Compound	Space group	Case	Functional	Result
Cs<sub>3</sub>KS<sub>2</sub>	P-4m2, #115	-	DFT (LDA)	atomic volume 38.4 Å3/atom
Ba<sub>2</sub>Mg<sub>2</sub>Ga	C2/c, #15	neutral gallium-on-magnesium antisite (Ga<sub>Mg</sub>), 40-atom supercell	DFT (r2SCAN)	average DOS within approximately ±0.4 eV of the Fermi level 0.604 states/eV per atom